Calculated properties

Crystal, Symmetry, Case, Theory, Remark, Result
O vacancy with 2 added Cl atoms near the amorphous HfO2/amorphous In2O3 interface, -, 0.6 Å into the amorphous In2O3 from interface 1, HISS, one site in one model; includes a wider rearrangement of the stack; the same calculation in HSE06 missed its lab check, (+2/0) charge transition level above the a-In2O3 VBM 1.62 eV
vapor-phase oxidative addition of SiH2Cl2 at the metal center of Ru(dmbd)(CO)2 leading to Ru(SiH2Cl)(dmbd)Cl(CO)2, -, "dmbd: 2,3-dimethylbutadiene", ωB97M-V//ωB97X-D3(BJ), "this method missed its lab check on activation energies; part of the path wasn't followed, so the barrier may be higher", 298 K activation enthalpy for the singlet channel measured from the separated-reactant asymptote -9.6 kJ mol⁻¹
"the aqueous conversion of [Ta(H2P2O7)(OH)3(H2O)] (distorted octahedral, singlet, ligand bound by 2 phosphoryl O, protonated at phosphoryl O ×2) to [Ta(H3P2O7)(OH)4(H2O)] (octahedral, singlet, ligand bound by 1 phosphoryl O, protonated at phosphoryl O ×3)", -, "balanced by liquid water; ligand, in any protonation state: pyrophosphate", r²SCAN-D4/SMD//B3LYP-D4 with no outer waters, not checked against measurements, standard Gibbs free energy change at 25 °C 20.9 kJ mol⁻¹
oxygen vacancy in amorphous In–Ga–Zn–O (In:Ga:Zn = 5:1:6), -, "162-atom sample no. 2, Fermi level at the conduction band minimum, against ½O2", HSE06 (relaxed in HSE06), a learned potential made the glass; not checked against measurements, "E_form (q = 0, most stable site) 2.18 eV"
α-quartz SiO2, P3221, "C on O's site next to C on Si's site, charge 0, C1 symmetry", PBEsol at r²SCAN's lattice, -, bond length r(C–C) in the defect center 1.366 angstrom; mean separation of 2 neighboring oxygen atoms from the defect's carbon atom closest to oxygen 1.335 angstrom
MoOCl(ads) → MoCl(ads) + O(ads) on the Mo(111) surface, -, -, rev-vdW-DF2, this method puts whole depositions too far uphill, "energy change of the surface reaction, each species adsorbed on its own 0.12 eV"
(21-31) twin interface in Ru (hcp), -, -, r²SCAN, not checked against measurements, W_sep (work of separation) 5.08 J/m^2
cubic Y2O3, -, "point defect Au_Y, on the 24d site with 6 O neighbours at a mean 2.28 Å", r²SCAN with HSE06 band edges, a further charge may be stable, highest stable charge q 2 e; lowest thermodynamically stable charge state -2 e
2H-WS2, P63/mmc, "Ge on W's site, with the pure elements as reservoirs", HSE, a hybrid suits this metal reservoir poorly; not checked against measurements, formation energy with the Fermi level at midgap 5.07 eV; ground-state defect charge for EF − EV = Eg/2 -1 e; defect formation energy at the valence band maximum (q = 0) 5.60 eV; defect formation energy at the valence band maximum (q = -1) 5.87 eV; defect formation energy at the valence band maximum (q = -2) 6.78 eV
isolated neutral Sc–Pb atom pair, -, "lowest electronic state found, spin-unrestricted", scalar-relativistic r²SCAN, "spin-contaminated, so the true ground state's may differ", net number of unpaired spins at a separation of 2.4 Å 1; net number of unpaired spins at a separation of 2.6 Å 1
monoclinic HfO2, #14, "Si_Hf–N_i complex, in its lowest form at each charge", HSE, not checked against measurements, "minimum principal component of the elastic dipole tensor, charge state -1, Fermi level at the valence band maximum (positive for expansion) 0.9 eV; P2 (principal elastic dipole components ordered P1 ≤ P2 ≤ P3, positive = expansive), q = -1, EF = E_VBM 10.1 eV; highest principal component of the elastic dipole tensor, P_max (charge state -1, Fermi level at the valence band maximum, positive for expansion of the host) 21.1 eV"
a-Si3N4 slab terminated by NH2 (4.3 nm⁻²) and NH (4.3 nm⁻²), -, "reaction [C6H4N3]* + Hf(NMe2)4 → NMe2* + [C6H4N3]Hf(NMe2)3 (Hf(NMe2)4 = tetrakis(dimethylamido)hafnium) at a full inhibitor layer of benzotriazole (bound by benzotriazole + NH2* → C6H4N3* + NH3; 3.4 per nm²), less one molecule per cell,, 1.16 nm² cell, gas at 10 Pa", transition-state theory on optB88-vdW//r²SCAN+rVV10, "not checked against measurements; from a constrained structure, not a true saddle; its edge-sharing tetrahedra may be unusually reactive; one patch of a glass that a learned potential made; the slab has a lower form; the top may be a constrained point on the way into the layer; with estimated vibrations", "log10 of the site-normalized net reaction rate in s⁻¹ at 150 °C, with competing channels neglected -13.9; log10 of the site-normalized net reaction rate in s⁻¹ at 250 °C, with competing channels neglected -12.3; log10 of the site-normalized net reaction rate in s⁻¹ at 350 °C, with competing channels neglected -11.4"
first transition state in the aqueous cleavage of the Si-Si bond of Si(OH)3-SiH3 (a cluster model of silicon) by HF2⁻, -, "4 further explicit waters, etchant at 1 mol/L, associative path; at this point: Si-F forms", B3LYP-D4/C-PCM, -, Si–Si distance to the leaving group 2.331 angstrom; imag. freq. (abs. value) 101 cm-1; incipient Si–F bond length 2.134 angstrom; angle of the bond being formed to the leaving-group bond 79 degrees
polar-face SiO2/4H-SiC interface model 3, -, C atom (bonded to 4 Si at 1.88 Å; 6.4 Å into the 4H-SiC from the interface at the Si face (0001) of 4H-SiC) in a stack, PBEsol ΔSCF on HSE06 geometries, atoms' shifts narrowly missed their lab check; one small model of the interface, "C 1s BE shift (reference: mean peak position inside the 4H-SiC) -0.02 eV; initial-state C 1s binding-energy shift, referenced to the average in the 4H-SiC interior -0.02 eV; final-state contribution to the C 1s core-level shift relative to the mean line inside the 4H-SiC 0.00 eV"
amorphous InGaZnO4 of low density (5.53 g/cm³), -, "In atom (bonded to 7 O; to 6 O without the defect; 3.11 Å from the defect) at interstitial H (charge +1; as a hydroxyl; nearest metals Zn at 2.5 Å, In at 2.6 Å, In at 2.6 Å, In at 2.7 Å and Ga at 2.9 Å)", r²SCAN, "not checked against measurements; a learned potential made the glass; without the cell's charged background, about 0.2 eV higher per unit of positive charge; with the core hole its sign may differ", "initial-state In 1s core-level binding energy shift relative to the In average in the defect-free film 0.23 eV; ΔEB(In 1s, initial state) with respect to the same site in the defect-free cell 0.04 eV"
isolated neutral Br–Rh atom pair, -, "lowest electronic state found, spin-unrestricted", scalar-relativistic Hartree-Fock, unlike r2SCAN's, net number of unpaired spins at a separation of 0.3 Å 2
bilayer MoS2 capped with a single layer of WS2 in an AbA CaC AbA arrangement, -, "sites lettered from the bottom, anions in capitals, strained to a common lattice", rev-vdW-DF2 with spin-orbit coupling, not checked against measurements, theoretical band gap Eg 1.04 eV
gas-phase dissociative electron attachment e⁻ + Ti(OMe)2 → Ti(OMe) + OCH3⁻, -, -, PBE0-D3(BJ)//ωB97X-D3(BJ), not checked against measurements; a ground state's spin is unsure, thermodynamic energy threshold E_thr at 0 K 3.39 eV
c-In2O3, -, "interstitial Cl diffusion, path: the lowest for long-range travel, charge -1", r²SCAN, not checked against measurements, "activation energy for migration 1.95 eV; activation volume for migration (positive when the barrier increases with pressure) -2.7 Å³; minimum ∂Em/∂ε_biax over orientations, (001) plane, tensile strain positive -18 meV/%; dE_m/dε for in-plane biaxial strain, (001) plane (ε > 0 in tension, max. over orientations) 112 meV/%; smallest signed change in migration barrier per unit tensile strain over all orientations, uniaxial stress along [110] -37 meV/%; upper limit over orientations of the slope of hopping barrier versus tensile strain, uniaxial loading along [110] 52 meV/%"
"zinc-blende-type AlN alloyed with Ca and Ti at cation fractions of 12.5% and 12.5%, respectively", -, "stress-free, one quasi-random Al36Ca6Ti6N48 cell", r²SCAN+rVV10, -, effective coordination number (ECN) of N 3.6; average bond length of N 1.915 angstrom
gaseous AsFCl2, -, name: dichlorofluoroarsine, CCSD(T)//ωB97X-D3(BJ), -, vertical ionization energy 11.25 eV
gaseous TaBr5, -, name: tantalum pentabromide, ωB97M-V//ωB97X-D3(BJ), not checked against measurements, vertical ionization energy 10.16 eV; adiabatic ionization energy (AIE) including structural rearrangement of the cation 9.30 eV; vertical EA 2.77 eV; adiabatic electron affinity (AEA) 3.00 eV; vertical photodetachment energy of the anion 3.17 eV
gaseous RuO2H2, -, name: dihydridodioxoruthenium, ωB97M-V//ωB97X-D3(BJ), not checked against measurements, adiabatic ionization energy (AIE) including structural rearrangement of the cation 10.18 eV; adiabatic electron affinity (AEA) 2.17 eV
a-In–Ga–Zn–O with cation ratio In:Ga:Zn = 2:3:1, -, "O atom (bonded to 2 Ga and 2 Zn at 1.87 to 2.28 Å), defect-free, quenched sample 1", HSE06 on r²SCAN geometries, such values missed their lab check; a learned potential made the glass, oxygen-17 quadrupolar coupling C_Q 3.78 MHz
gaseous [Cu(OiPr)]2, -, -, PBE0-D3(BJ), -, closest Cu-O separation between the central atom and its ligands 1.806 angstrom; longest Cu–O distance from central atom to ligand 1.902 angstrom; IAO partial charge of the central Cu atom 0.67 e; central-atom Cu charge from Bader charge analysis 0.59 e; internuclear distance between the central atoms 2.326 angstrom
amorphous Ga-Zn oxide (Ga:Zn = 1:1), -, "Zn atom (bonded to 4 O; 2.59 Å from the defect) at interstitial H (charge -1; as a hydroxyl; nearest metals Ga at 2.5 Å, Ga at 2.5 Å, Zn at 2.5 Å, Zn at 2.6 Å and Zn at 2.8 Å)", LAK on r²SCAN geometries, "such values missed their lab check; a learned potential made the glass; metals trap two of the electrons, and in HSE06 such forms are almost never as stable as charge +1", C_Q(⁶⁷Zn) 24.8 MHz
gaseous GaCl(OH2)⁻, -, "doublet, in loosely held pieces, anion of: aquachlorogallium", ωB97X-D3(BJ), -, Ga-Cl internuclear distance 2.401 angstrom; Ga-O internuclear distance 3.646 angstrom
wurtzite GaN, -, "As_N–H_i complex, net spin 1 μB at charge 0 and 0 μB at charge -1, in a metastable form at charge 0", HSE06 + one-dimensional multiphonon theory, "one charge is never the lowest (negative U); such values missed their lab check badly, and real capture can be far faster", "σn (direct multiphonon, 300 K, q = 0) 2.7e-15 cm²; σn (direct multiphonon, 150 K, q = 0) 1.9e-15 cm²; σn (direct multiphonon, 450 K, q = 0) 3.6e-15 cm²; direct multiphonon rate coefficient for electron capture at room temperature into the defect with initial charge q = 0 7.1e-08 cm³/s; activation energy of the electron capture cross-section near 300 K, charge state 0 0.02 eV"
the reaction SiH4* + Br* → SiH3* + HBr* on Si-terminated tetragonal MoSi2(112), -, -, harmonic transition-state theory on rev-vdW-DF2, this method missed its lab check on barriers, "log10 of the site-normalized forward rate constant in s⁻¹ at unit coverages, 200 °C -2.0; log10 of the site-normalized forward rate constant in s⁻¹ at unit coverages, 300 °C 0.3; log10 of the site-normalized forward rate constant in s⁻¹ at unit coverages, 400 °C 1.9; log10 kb (s⁻¹ per site, unit coverages) at 300 °C 6.7"
hydroxyl-terminated wurtzite ZnO(0001) with bridging OH at a surface density of 5.6 nm⁻², -, "surface O atom (bonded to H and Zn, and to Ga of the adsorbate; 0.7 Å above the adsorbate-free surface's top heavy atom; one of 2 alike) beside reacted GaMe3 (split into C2H6Ga (on O) and CH3 (on Zn)), coverage 0.92 per nm²", r²SCAN ΔSCF on r²SCAN+rVV10 geometries, "its lab check passed, but had no case like this; the slab has an unscreened polarization field; the slab's own field lowers the top's lines by roughly 0.2 eV against the substrate's; other products may be lower", "O 1s BE (vs. E_vac of the adsorbate-free surface, one-point calibration to experiment) 534.85 eV; O 1s BE shift from the substrate signal 1.57 eV; O 1s CLS in the initial-state approximation, relative to the substrate peak 0.41 eV"
isolated Ta adatom on Co(0001), -, -, transition-state theory on RPBE, the same calculation in r2SCAN+rVV10 missed its lab check on barriers, per-path rate constant for hopping in the lowest-barrier direction at 25 °C 4e+07 s⁻¹; per-path rate constant for hopping in the lowest-barrier direction at 100 °C 3.5e+08 s⁻¹; per-path rate constant for hopping in the lowest-barrier direction at 250 °C 4.2e+09 s⁻¹; per-path rate constant for hopping in the lowest-barrier direction at 400 °C 1.7e+10 s⁻¹
Ir(111) with one fcc-bound O atom per four top-layer Ir atoms (2×2 periodicity), -, "surface Ir atom (bonded to 9 Ir, and to O of the adsorbate; 1.2 Å below the adsorbate-free surface's top heavy atom; one of 2 alike) beside reacted CF3COOH (split into C2F3O2 (on Ir) and H (on O)), coverage 0.98 per nm²", r²SCAN on r²SCAN+rVV10 geometries, other products may be lower, "initial-state Bader charge of Ir (no core hole) 0.18 e; net Bader charge of the core-ionized iridium atom, core-hole charge included 0.01 e; peak-to-peak variation of the initial-state iridium 4f7/2 shift among like atoms 0.17 eV"